[PET-OMat-S (machine-learned potential)] B2 TiCo (Pm-3m), Si substituting for Co, 1 in 16: ΔE_sub = -0.3 eV
[r2SCAN+D3(BJ)-ATM] Hf4NbS10 (C2/m, No. 12), P at the S position (PS) (site 3 of 5), 1-in-30 replacement (remark: doubtful: the cells may differ in a second way, such as a distortion that only some of them made, so their differences needn't come from the stated change): ΔE_sub = 1.7 eV
[HSE] MoSi2-type AlCr2, Hf at the Cr position (HfCr), 1-in-18 replacement: ΔE_sub = 0.5 eV
[MACE-MPA-0 (machine-learned potential)] Mo3TaW4 (Pmmm, No. 47), Cr at the Mo position (CrMo) (site 1 of 2), 1-in-12 replacement: ΔE_sub = 0.3 eV